PBEsol ΔSCF on r2SCAN geometries predicts that Be on Al's site next to Ga on Al's site in wurtzite AlN (P63mc) (charge -1, atom: N with 1 Be at 1.82 Å, 2 Al at 1.86 Å and 1 Ga at 1.93 Å, 1.8 Å from the defect) (remark: such values missed their lab check) has a N 1s core-level shift relative to the perfect crystal of -0.80 eV.

r2SCAN ΔSCF on r2SCAN+rVV10 geometries gives an N atom (in C6H18N3Ti; bonded to 2 C and Ti; one of 3 alike) of the adsorbed product of the step O-H* + Ti(NMe2)4 → O-Ti(NMe2)3* + HNMe2 on OH-covered 4H-SiC (0001) face (one OH per topmost silicon atom) (coverage 1.02 per nm²) (remark: not checked against measurements; an idealized termination; the product may have lower forms) a N 1s core-electron binding energy shift ΔCEBE relative to N with 2 C and Ti as bonded neighbours in Ti(NMe2)4 vapour of -0.04 eV, an initial-state part of the N 1s shift (relative to N bonded to 2 C and Ti in gaseous Ti(NMe2)4) of 0.98 eV and a final-state (screening) part of the N 1s shift (relative to N bonded to 2 C and Ti in gaseous Ti(NMe2)4) of -1.02 eV.

r2SCAN ΔSCF predicts that a fluorine–nitrogen defect pair (F_O–N_O) in cubic MgO (Fm-3m, no. 225) (charge 0, atom: N with 6 Mg at 2.04 to 2.08 Å, part of the defect) (remark: such values missed their lab check) has a N 1s core-level shift with respect to N_O in the -1 charge state of 0.57 eV, an initial-state component of the N 1s XPS chemical shift, referenced to nitrogen substituting for oxygen in the -1 charge state of 0.59 eV and a final-state contribution to the N 1s core-level shift relative to N on the O site in charge state -1 of -0.02 eV.

PBEsol ΔSCF on r2SCAN geometries predicts that a niobium–nitrogen defect pair (Nb_Hf–N_i) in m-HfO2 (charge 0, on the O site with 3 Hf at 2.04 to 2.14 Å, atom: N with 1 O at 1.47 Å, 1 Nb at 2.02 Å and 2 Hf at 2.17 to 2.24 Å, part of the defect) (remark: such values missed their lab check) has a N 1s core-level shift with respect to N_O in the -1 charge state of 2.69 eV.

HSE06 ΔSCF on r2SCAN geometries gives a magnesium–vacancy defect pair (Mg_B–V_N) in zinc-blende BN (charge 0, atom: N with 3 B at 1.50 Å and 1 Mg at 1.91 Å, 1.9 Å from the defect) (remark: such values missed their lab check) a N 1s core-level shift relative to the perfect crystal of -1.59 eV.

RPBE ΔSCF on r2SCAN+rVV10 geometries predicts that an N atom (in CH3N; bonded to C, and to 3 Cu of the surface) of the adsorbed product of the step NMe2* → NMe* + CH3* (earlier: NMe2 is adsorbed alone) on bare Cu(111) (coverage 1.14 per nm²) (remark: not checked against measurements; the product may have lower forms) has a core-level N 1s binding-energy shift (relative to N bonded to H and 2 C in gaseous HNMe2, after adding the adsorbate-free surface's work function) of -3.65 eV.

PBEsol ΔSCF on r2SCAN+rVV10 geometries gives an N atom (in C8H26HfN4; bonded to H, 2 C and Hf) of reacted Hf(NMe2)4 (turned into C8H26HfN4 (with H2 from the slab, on O)) on hydroxylated monoclinic ZrO2(001) surface (7.5 bridging OH/nm²) (coverage 0.93 per nm²) (remark: not checked against measurements; other products may be lower) a N 1s ΔBE (ref.: N bound to 2 C and 1 Hf in gaseous Hf[N(CH3)2]4) of 2.11 eV.

PBEsol ΔSCF on HSE06 geometries predicts that an N atom (bonded to 3 Si at 1.74 to 1.79 Å; 3.6 Å from the defect's centre; 3.6 Å into the amorphous Si3N4 from the interface at the metal face (0001) of Al0.25Ga0.75N) at an N vacancy (charge +1; 5.3 Å into the amorphous Si3N4 from the interface at the N face (000-1) of Al0.25Ga0.75N) in a stack of Si3N4 on the polar faces of Al0.25Ga0.75N (remark: atoms' shifts narrowly missed their lab check; one small model of the interface; includes a wider rearrangement of the stack; includes this model's interface dipole) has a N 1s binding energy shift referenced to the average in the interior of defect-free Al0.25Ga0.75N of 0.01 eV, a N 1s initial-state shift with respect to the average binding energy in the interior of the Al0.25Ga0.75N without the defect of -0.52 eV and a N 1s CLS, final-state term (zero at the mean line inside defect-free Al0.25Ga0.75N) of 0.53 eV.

PBEsol ΔSCF on HSE06 geometries gives an N atom (bonded to 1 Si at 1.89 Å, 1 Al at 1.96 Å and 2 Ga at 1.97 Å; bonded to the added Si; 1.3 Å into the Al0.25Ga0.75N from the interface at the metal face (0001) of Al0.25Ga0.75N) at a Ga dangling bond (backed by three N) with Si in place of the Ga (charge 0; 0.5 Å into the Al0.25Ga0.75N from the interface at the metal face (0001) of Al0.25Ga0.75N) in a stack of SiO2 on the polar faces of Al0.25Ga0.75N (remark: atoms' shifts narrowly missed their lab check; one small model of the interface) a ΔE_B(N 1s) relative to the same atom in the defect-free system of 0.15 eV, an initial-state N 1s binding energy shift relative to the same atom in the defect-free structure of 0.25 eV and a final-state relaxation contribution to the N 1s BE shift vs. the same atom with no defect of -0.10 eV.

HSE06 ΔSCF on r2SCAN+rVV10 geometries predicts that an N atom (in a molecule with no bond to the surface; bonded to 2 H and Si; accepting an H bond from O, donating an H bond to O) of intact adsorbed SiMe3(NH2) on SiO2(101) (α-cristobalite, single SiOH: 4.9 nm⁻²) (coverage 0.61 per nm²) (remark: not checked against measurements) has a core-level N 1s binding-energy shift (relative to N bonded to 2 H and Si in gaseous SiMe3(NH2)) of 0.26 eV.

r2SCAN ΔSCF on r2SCAN+rVV10 geometries gives an N atom (in C9H17N2Zr; bonded to 2 C and Zr; one of 2 alike) of the adsorbed product of the step O-H* + ZrCp(NMe2)3 → O-Zr(C5H5)(NMe2)2* + HNMe2 on amorphous Ta2O5 with 4.7 OH per nm² (coverage 0.79 per nm²) (remark: not checked against measurements; one small patch, and a learned potential made the glass; the surface is metastable, as it has a lower form; the product may have lower forms) a nitrogen 1s core-level binding-energy shift relative to gas-phase CpZr(NMe2)3 N bonded to 2 C and Zr, averaged over 3 atoms of -0.13 eV, an initial-state part of the N 1s shift (relative to N bonded to 2 C and Zr in gaseous ZrCp(NMe2)3, a mean over 3 such atoms) of 0.62 eV and a final-state (screening) part of the N 1s shift (relative to N bonded to 2 C and Zr in gaseous ZrCp(NMe2)3, a mean over 3 such atoms) of -0.75 eV.

PBEsol ΔSCF on HSE06 geometries gives an N atom (bonded to 3 Si at 1.70 to 1.77 Å; 2.5 Å from the defect's centre; 0.4 Å into the amorphous Si4O5N2 from the interface) at an O vacancy with added NH (charge 0; 0.2 Å into the amorphous Si4O5N2 from the interface) in a stack of Si(001)–Si4O5N2 interface (remark: atoms' shifts narrowly missed their lab check; one small model of the interface) a ΔE_B(N 1s) relative to the same atom in the defect-free system of 0.21 eV, an initial-state N 1s binding energy shift relative to the same atom in the defect-free structure of 0.27 eV and a final-state relaxation contribution to the N 1s BE shift vs. the same atom with no defect of -0.06 eV.

PBEsol ΔSCF on HSE06 geometries predicts that an N atom (bonded to 2 Al at 1.87 to 1.89 Å and 2 Ga at 1.95 to 1.99 Å; 3.3 Å from the defect's centre; 4.1 Å into the Al0.25Ga0.75N from the interface at the Ga face (0001) of Al0.25Ga0.75N) at an N vacancy (charge -1; 4.0 Å into the Al0.25Ga0.75N from the interface at the Ga face (0001) of Al0.25Ga0.75N) in a stack of Al2O3 on Al0.25Ga0.75N(0001) (remark: atoms' shifts narrowly missed their lab check; one small model of the interface; the glass has partly ordered) has a ΔE_B(N 1s) relative to the same atom in the defect-free system of -0.73 eV, an initial-state N 1s binding energy shift relative to the same atom in the defect-free structure of -0.53 eV and a final-state relaxation contribution to the N 1s BE shift vs. the same atom with no defect of -0.20 eV.